Q: What does r²SCAN give for orthorhombic intermetallic Ba3Au2Ga2 (#71)?
A: The bare Drude plasma energy is 2.97 eV, the minimum Drude plasma frequency over polarization directions is 2.48 eV, the ħω of the lowest plasmon is 8.28 eV, the plasmonic quality factor −ε_1/ε_2 at 633 nm is 0.60, the absorptance averaged over the solar spectrum in the opaque limit is 44 % and the light transmittance τ_v of a 10 nm layer is 39 %.

Task: estimate the r2SCAN+rVV10 result for CoNb2S6 (P-1).
Answer: average Co Bader charge 0.63 e, average Nb Bader charge 1.93 e and average S Bader charge -0.75 e

Task: estimate the r²SCAN result for monoclinic intermetallic ZrPdZn11 (#12).
Answer: 4d-projected local density of states at the Fermi level per eV per zirconium atom 1.06, 4d-projected local density of states at the Fermi level per eV per palladium atom 0.17 and 3d-projected local density of states at the Fermi level per eV per zinc atom 0.007

Q: What does HSE give for trigonal cesium silver lead chloride (Cs3Ag2PbCl9) (#164)?
A: The calculated band-gap energy is 0.00 eV.

Q: What does r²SCAN give for tetragonal intermetallic ScIr4CuGa2 (#123)?
A: The plasma frequency ω_p is 4.43 eV, the Fermi-surface rms average of v_F is 6.01 ×10⁵ m/s, the product of resistivity and mean free path is 15.6 ×10⁻¹⁶ Ω m², the minimum plasma energy ħω_p is 4.37 eV, the ħω_p (max) is 4.54 eV and the ρ_0λ along the best axis is 15.3 ×10⁻¹⁶ Ω m².

Q: What does r2SCAN+rVV10 give for rhombohedral bismuth antimonide (BiSb3) (#166)?
A: The average Bi Bader charge is 0.22 e and the average Sb Bader charge is -0.07 e.

Task: estimate the r²SCAN result for tetragonal intermetallic VFe2Co (#123).
Answer: principal component of the electric field gradient at the vanadium site 0.14 ×10²¹ V/m², V quadrupolar asymmetry parameter η_Q 0.00, V quadrupolar coupling constant C_Q (absolute value) 0.179 MHz, highest V NQR frequency 0.038 MHz, principal component of the electric field gradient at the iron site -1.16 ×10²¹ V/m² and Fe quadrupolar asymmetry parameter η_Q 0.63

Task: estimate the r²SCAN result for tetragonal intermetallic Sc5AuGa4 (#123).
Answer: imaginary part of the interband dielectric function at 3 eV 14 and imaginary part of the interband dielectric function at 5 eV 8.8

Task: estimate the r²SCAN result for Ti6Ir5Cu (Immm).
Answer: imaginary part of the interband dielectric function at 3 eV 21 and imaginary part of the interband dielectric function at 5 eV 14

Q: What does r²SCAN give for triclinic tungsten trioxide?
A: The Bader volume averaged over W sites is 9.0 Å^3 and the Bader volume averaged over O sites is 14.6 Å^3.

Task: estimate the r²SCAN result for orthorhombic intermetallic LaYIr2Al (#44).
Answer: maximum ρλ over the transport axes 46.6 ×10⁻¹⁶ Ω m²

Task: estimate the r²SCAN result for tetragonal strontium manganese iron phosphide (SrMnFeP2) (#119).
Answer: absorptance averaged over the solar spectrum in the opaque limit 60 %, light transmittance τ_v of a 10 nm layer 34 %, hyperbolic window width 0.00 eV and mean imaginary part of the interband dielectric function from 800 to 2500 nm 11

Q: What does r²SCAN give for Li3MnPtO6 (C2)?
A: The Mn-projected spin moment magnitude from a calculation with spin-orbit coupling is 2.46 μB and the Pt-projected spin moment magnitude from a calculation with spin-orbit coupling is 0.22 μB.

Q: What does r²SCAN give for monoclinic O6 Si2 Sn1 (#15)?
A: The ΔE(VB1–VB2) is 0.00 eV.

Task: estimate the r²SCAN result for tetragonal intermetallic La12MgIn3 (#123).
Answer: Bader volume averaged over La sites 31.3 Å^3, Bader volume averaged over Mg sites 30.5 Å^3 and Bader volume averaged over In sites 40.9 Å^3

Task: estimate the r2SCAN+rVV10 result for monoclinic chromium ruthenium antimonide (CrRuSb6) (#12).
Answer: Ru quadrupolar coupling constant C_Q (absolute value) 27.5 MHz and highest Ru NQR frequency 8.19 MHz